Si(100)-(2×1):Cl (one Cl on each dimer atom) with 0.8 Cl per nm² replaced by F, reaction Cl(surface) + 1/2 F2(g) → F(surface) + 1/2 Cl2(g), surface unit cell of 1.18 nm² by rev-vdW-DF2//r2SCAN+rVV10 (remark: r2SCAN+rVV10 missed its lab check on metals) -> mean reaction energy (from zero up to this coverage) -1.98 eV
β-Si3N4(10-10) slab, initially clean, following replacement of nitrogen by chlorine (0.8 N nm⁻², 3 Cl for each), reaction N(surface) + 3/2 Cl2(g) → 3 Cl(surface) + 1/2 N2(g), surface unit cell of 1.32 nm² by HSE06//r2SCAN+rVV10 (remark: not checked against measurements; a rebuilt layer, which a real surface needn't reach) -> mean reaction energy (from zero up to this coverage) -8.99 eV
rearranged configuration of clean monoclinic HfO2(001) after HF adsorption at 0.9 molecules/nm², reaction HF(g) → HF(surface, split or whole), surface unit cell of 1.05 nm² by r2SCAN+rVV10 (remark: not checked against measurements) -> mean reaction energy (from zero up to this coverage) -2.89 eV
S-covered Al(110) at a coverage of 1.1 S atoms/nm², starting from the clean surface, reaction H2S(g) → S(surface) + H2(g), surface unit cell of 0.90 nm² by rev-vdW-DF2//r2SCAN+rVV10 (remark: r2SCAN+rVV10 missed its lab check) -> mean reaction energy (from zero up to this coverage) -1.68 eV
Cl-covered Cu(111) at a coverage of 6.1 Cl atoms/nm², starting from the clean surface, reaction HCl(g) → Cl(surface) + 1/2 H2(g), surface unit cell of 0.66 nm² by rev-vdW-DF2//r2SCAN+rVV10 (remark: r2SCAN+rVV10 missed its lab check) -> mean reaction energy (from zero up to this coverage) -1.10 eV
4H-SiC(0001), with one H on each top Si atom, after adsorbing 6.1 H per nm², reaction H(g) → H(surface), surface unit cell of 0.98 nm² by r2SCAN+rVV10 (remark: this method missed its lab check on metals; a rebuilt layer, which a real surface needn't reach; on the hexagonally stacked one of this polytype's two terraces) -> mean reaction energy (from zero up to this coverage) -2.14 eV
AlN(10-10), initially unterminated, after 1.1 N/nm² were exchanged for 3 Cl each, reaction N(surface) + 3 HCl(g) → 3 Cl(surface) + NH3(g), surface unit cell of 0.93 nm² by rev-vdW-DF2//r2SCAN+rVV10 (remark: not checked against measurements) -> mean reaction energy (from zero up to this coverage) -4.99 eV
Si0.5Ge0.5(100)-(2×1), with one H on each dimer atom, after adsorbing 2.4 HF per nm², reaction HF(g) → HF(surface, split or whole), surface unit cell of 1.23 nm² by rev-vdW-DF2//r2SCAN+rVV10 (remark: r2SCAN+rVV10 missed its lab check on metals; a rebuilt layer, which a real surface needn't reach; one random arrangement of the alloy) -> mean reaction energy (from zero up to this coverage) -1.28 eV, mean reaction energy (from 1.6 per nm² up to this coverage) -1.44 eV
initially bare RuAl(110), after adsorbing 4.0 N per nm², reaction NH3(g) → N(surface) + 3/2 H2(g), 1.00 nm² cell by RPBE//r2SCAN+rVV10 (remark: r2SCAN+rVV10 missed its lab check; r2SCAN+rVV10's magnetism here may be an artefact) -> mean reaction energy (from zero up to this coverage) 0.47 eV
initially bare α-Al2O3(0001), after replacing 0.7 O per nm² by 2 Cl each, reaction O(surface) + Cl2(g) → 2 Cl(surface) + 1/2 O2(g), 1.37 nm² cell by rev-vdW-DF2//r2SCAN+rVV10 (remark: not checked against measurements) -> mean reaction energy (from zero up to this coverage) -0.99 eV
initially bare MgO(100), after replacing 11.4 O per nm² by 2 F each, reaction O(surface) + 2 HF(g) → 2 F(surface) + H2O(g), 1.41 nm² cell by HSE06//r2SCAN+rVV10 (remark: not checked against measurements; a rebuilt layer, which a real surface needn't reach; the slab may be too thin) -> mean reaction energy (from zero up to this coverage) -2.05 eV, mean reaction energy (from 8.5 per nm² up to this coverage) -1.59 eV
hydroxylated wurtzite ZnO(0001) with 5.6 bridging OH per nm², after replacing 3.7 OH per nm² by Br, reaction OH(surface) + HBr(g) → Br(surface) + H2O(g), surface unit cell of 1.08 nm² by HSE06//r2SCAN+rVV10 (remark: not checked against measurements; the polar slab has an unscreened field) -> mean reaction energy (from zero up to this coverage) -1.29 eV, mean reaction energy (from 1.9 per nm² up to this coverage) -1.18 eV